At the harmonic transition-state theory on RPBE//rev-vdW-DF2 level, decomposition of adsorbed CH$_3$OH to adsorbed CH$_3$ and adsorbed OH on Mo(110) with 7.1 preadsorbed F atoms per nm² (periodic surface cell of 1.12 square nanometres) (remark: the layer rearranges into a higher form than its reference, and a lower one may exist; the barrier may be too high, as the path starts above the reactants' lowest state) shows a common logarithm of the rate constant of the back reaction in s⁻¹ per site, at 300 °C and unit coverages of -4.1.
According to harmonic transition-state theory on optB88-vdW//rev-vdW-DF2, SiClCH3(ads) → CH3(ads) + SiCl(ads) on Si-terminated t-MoSi2(112) (remark: the same calculation in rev-vdW-DF2 missed its lab check on barriers; the surface itself rearranges) has a common logarithm of the rate constant of the back reaction in s⁻¹ per site, at 300 °C and unit coverages of 0.3.